crystal	symmetry	theory	result
Ca3Y3Si4	No. 38	r²SCAN	mean Bader charge (Ca) 1.25 e; mean Bader charge (Y) 1.36 e; mean Bader charge (Si) -1.83 e
Na3Bi2ScSe6	No. 12	r²SCAN+rVV10	mean Bader charge (Na) 0.86 e; mean Bader charge (Bi) 1.20 e; mean Bader charge (Sc) 1.83 e; mean Bader charge (Se) -1.13 e
CsB5O8	Pnma	r²SCAN	mean Bader charge (Cs) 0.92 e; mean Bader charge (B) 2.44 e; mean Bader charge (O) -1.64 e
CaPt2ZnGa	I-4m2	r²SCAN	mean Bader charge (Ca) 1.47 e; mean Bader charge (Pt) -1.26 e; mean Bader charge (Zn) 0.46 e; mean Bader charge (Ga) 0.59 e
Cu3Ti8S16	No. 12	r²SCAN	mean Bader charge (Cu) 0.68 e; mean Bader charge (Ti) 1.79 e; mean Bader charge (S) -1.02 e
HfIn2	Cmcm	r²SCAN	mean Bader charge (Hf) 1.03 e; mean Bader charge (In) -0.51 e
TlSnBr2F	No. 11	r²SCAN+rVV10	mean Bader charge (Tl) 0.78 e; mean Bader charge (Sn) 1.28 e; mean Bader charge (Br) -0.63 e; mean Bader charge (F) -0.79 e
C23H14O3	No. 2	r²SCAN+rVV10	mean Bader charge (C) 0.10 e; mean Bader charge (H) 0.08 e; mean Bader charge (O) -1.17 e
AuGaBi3	Ima2	r²SCAN+rVV10	mean Bader charge (Au) -0.75 e; mean Bader charge (Ga) 0.41 e; mean Bader charge (Bi) 0.11 e
CsNH2SO3	No. 62	r²SCAN	mean Bader charge (Cs) 0.92 e; mean Bader charge (N) -1.36 e; mean Bader charge (H) 0.44 e; mean Bader charge (S) 3.87 e; mean Bader charge (O) -1.43 e
Nb2ZnIn	No. 139	r²SCAN	mean Bader charge (Nb) 0.47 e; mean Bader charge (Zn) -0.45 e; mean Bader charge (In) -0.49 e
TaVCrRu	No. 99	r²SCAN	mean Bader charge (Ta) 0.74 e; mean Bader charge (V) 0.82 e; mean Bader charge (Cr) -0.30 e; mean Bader charge (Ru) -1.26 e
ZnInAlO4	No. 63	r²SCAN	mean Bader charge (Zn) 1.30 e; mean Bader charge (In) 2.00 e; mean Bader charge (Al) 2.55 e; mean Bader charge (O) -1.46 e
ordered Ba0.5Sr0.5Hf0.5Zr0.5O3	No. 4	r²SCAN	mean Bader charge (Ba) 1.56 e; mean Bader charge (Sr) 1.63 e; mean Bader charge (Hf) 2.68 e; mean Bader charge (Zr) 2.65 e; mean Bader charge (O) -1.42 e
MgHfCo2	No. 123	r²SCAN	mean Bader charge (Mg) 1.55 e; mean Bader charge (Hf) 1.31 e; mean Bader charge (Co) -1.43 e
Rb2CaHgF6	No. 225	r²SCAN	mean Bader charge (Rb) 0.91 e; mean Bader charge (Ca) 1.66 e; mean Bader charge (Hg) 1.32 e; mean Bader charge (F) -0.80 e
Rh2Ge	No. 225	r²SCAN	mean Bader charge (Rh) -0.27 e; mean Bader charge (Ge) 0.54 e
ZnSO4	Cmcm	r²SCAN	mean Bader charge (Zn) 1.49 e; mean Bader charge (S) 4.10 e; mean Bader charge (O) -1.40 e
Ca2La3Sb3	P63/mcm	r²SCAN+rVV10	mean Bader charge (Ca) 1.30 e; mean Bader charge (La) 1.15 e; mean Bader charge (Sb) -1.92 e
CaAg2GeSe4	No. 31	r²SCAN+rVV10	mean Bader charge (Ag) 0.29 e; mean Bader charge (Ca) 1.53 e; mean Bader charge (Ge) 1.07 e; mean Bader charge (Se) -0.79 e
Sc2Zn17	No. 166	r²SCAN	mean Bader charge (Sc) 1.53 e; mean Bader charge (Zn) -0.18 e
Zr4SiTe2	No. 140	r²SCAN	mean Bader charge (Zr) 1.04 e; mean Bader charge (Si) -1.67 e; mean Bader charge (Te) -1.26 e
half-Heusler MgCuSb	F-43m	r²SCAN	mean Bader charge (Mg) 1.62 e; mean Bader charge (Cu) -0.66 e; mean Bader charge (Sb) -0.96 e
Cs3CeY3Se8	No. 166	r²SCAN+rVV10	mean Bader charge (Cs) 0.79 e; mean Bader charge (Ce) 1.86 e; mean Bader charge (Y) 1.97 e; mean Bader charge (Se) -1.27 e
AcMg3Bi3	No. 148	r²SCAN+rVV10	mean Bader charge (Ac) 1.74 e; mean Bader charge (Mg) 1.51 e; mean Bader charge (Bi) -2.09 e
NiSc2TiO6	No. 146	r²SCAN+U	mean Bader charge (Ni) 1.34 e; mean Bader charge (Sc) 2.11 e; mean Bader charge (Ti) 2.36 e; mean Bader charge (O) -1.32 e
Ga4O3(BO3)2	No. 12	r²SCAN	mean Bader charge (Ga) 2.02 e; mean Bader charge (B) 2.42 e; mean Bader charge (O) -1.44 e
C6H6BClO2	No. 14	r²SCAN+rVV10	mean Bader charge (C) -0.12 e; mean Bader charge (H) 0.26 e; mean Bader charge (B) 2.30 e; mean Bader charge (O) -1.46 e; mean Bader charge (Cl) -0.25 e
Sr2VN3	Cmce	r²SCAN	mean Bader charge (Sr) 1.50 e; mean Bader charge (V) 1.88 e; mean Bader charge (N) -1.63 e
SrAgSb	No. 194	r²SCAN+rVV10	mean Bader charge (Sr) 1.44 e; mean Bader charge (Ag) -0.39 e; mean Bader charge (Sb) -1.05 e
Zr8O2N3	No. 12	r²SCAN	mean Bader charge (Zr) 1.09 e; mean Bader charge (O) -1.49 e; mean Bader charge (N) -1.91 e
Fe6CoPt	No. 166	r²SCAN	mean Bader charge (Fe) 0.26 e; mean Bader charge (Co) -0.25 e; mean Bader charge (Pt) -1.29 e